formula	system	theory	remark	Zn 1s binding energy shift without final-state effects, relative to the Zn average in the defect-free film [eV]	initial-state zinc 1s core-electron binding energy minus that of the same atom without the defect [eV]
amorphous InGaZnO4 (a-InGaZnO4)	Zn atom (neighbours O at 1.94, 1.99 and 2.12 Å; H at 1.54 Å; nearest metal Zn at 3.05 Å; 1.54 Å from the defect) at an O vacancy holding one H (charge -1; as H on metal; the missing O was bonded to 2 Ga and 2 Zn; nearest metals Zn at 2.0 Å, Ga at 2.0 Å, Zn at 2.0 Å, Ga at 2.4 Å and Zn at 3.3 Å)	DFT (r2SCAN)	not checked against measurements; a learned potential made the glass; metals trap two of the electrons, and in HSE06 such forms are almost never as stable as charge +1; without the cell's charged background, about 0.2 eV higher per unit of positive charge; with the core hole its sign may differ	0.36	0.32